Mg2CdHgTe4 in I-4
functional: DFT-r2SCAN
theoretical density: 5.239 g/cc
average nearest-neighbor distance: 2.808 Å
lattice constant a: 6.505 Å
c: 13.06 Å
⟨d⟩ from the Te site to its 4 NNs: 2.821 Å

PdSiS3 in C2/m, ε_[010] = -1.5%, uniaxial
functional: rVV10
min. optical phonon freq. at Γ (imag. as negative): 53.43 cm^-1